DFT results

At the DFT-HSE06 level, the (100) tetragonal AlTiTaO6 surface (space group P42nm, No. 102) (6.9 Å thin film) shows a mean distance to the nearest neighbour of 1.851 Å, a distance between the film's outermost nuclei of 6.617 Å and a shortest distance between two atoms of 1.736 Å.